First-principles data

With HSE06, we obtain for a Ge monovacancy in the vicinity of the Si$_{0.5}$Ge$_{0.5}$(001)/SiO$_2$ interface with Si$_{0.5}$Ge$_{0.5}$ epitaxially strained to Si (4.9 angstroms inside the Si$_{0.5}$Ge$_{0.5}$ from interface 1, at a site with 2 Ge and 2 Si bonds) (remark: one site in one model; the defect moves or rebonds away from this site; its rebonding leaves an atom further out short of a bond) a net spin polarization N↑ − N↓ in charge state -2 of 0.00 Bohr magnetons and a shortest distance between Si atoms on opposite sides of the vacancy, charge state -2 of 2.38 angstrom.
Calculations on one Ne atom on free-standing monolayer 1H-MoS$_2$ with two S vacancies, one in each face and as close as they can be (translocation transition state) with HSE06-D3(BJ) on r2SCAN+rVV10 geometries (remark: bonds of the sheet break open) yield a net magnetic moment of 2 Bohr magnetons, a magnitude of the largest atomic moment opposing the main one, in its PAW sphere of 1.28 Bohr magnetons, a largest local magnetic moment (magnitude, within the PAW sphere) of 1.63 Bohr magnetons and a calculated band gap at Γ for a periodic sheet of 79 atoms of 1.01 eV.
With HSE06, we obtain for V_Si near the interface of SiO$_2$ on strain-relaxed Si$_{0.75}$Ge$_{0.25}$(001) (3.8 angstroms inside the Si$_{0.75}$Ge$_{0.25}$ from interface 1, at a site with 1 Ge and 3 Si bonds) (remark: one site in one model; the defect moves or rebonds away from this site) a net spin polarization N↑ − N↓ in charge state 0 of 0.00 Bohr magnetons and a d$_{min}$(Si-Ge) across the vacancy, q = 0 of 2.47 angstrom.
Calculations on sulfur on the oxygen site near the a-HfO$_2$/1L-MoS$_2$ interface (1.4 Å from interface 2 in a-HfO$_2$, coordinated by 3 Hf) with HSE06+D3(BJ) (remark: one site in one model) yield a net spin polarization N↑ − N↓ in charge state +2 of 0.00 Bohr magnetons, a nearest-neighbour distance of the S atom (S–O), q = +2 of 1.645 angstrom and an atomic charge of S in the intrinsic atomic orbital basis, charge state +2 of 0.06 e.